Computed values

Pb6S5Se [P-3m1]
functional: PBEsol
calculated Eg (direct): 0.182 eV